formula	symmetry	system	functional	work function φ [eV]
Al3 Co4 Ga1(010)	Pmmm	Co₂Al₂-terminated, with Co₂GaAl beneath	r2SCAN	4.97
gamma2-Mn₅Al₈(101̄1)	R3m	Al-terminated, with Mn₂Al beneath	r2SCAN	4.32
Cu3 Mg1 Pd4(001)	P4/mmm	terminated by 2 Cu, with 2 Pd beneath	r2SCAN	4.48
D03-ordered Fe₃Al(100)	-	FeAl-terminated, with 2 Fe beneath	r2SCAN	3.76
Ca1 O4 Pd3(111)	Pm3̄n	Ca-terminated, with Pd₃O₄ beneath	r2SCAN	3.45
Al4 Fe8 U1(110)	I4/mmm	terminated by half a layer of Fe, with 2 Al beneath	r2SCAN	4.54
As2 Ba1 Cu1 Ni1(101)	I4̄m2	terminated by half a layer of Ba, with Ni beneath	r2SCAN	2.63
Ba3 Ca1 Ir2 O9(101̄0)	P3̄m1	terminated by half a layer of O, with O beneath	r2SCAN	4.62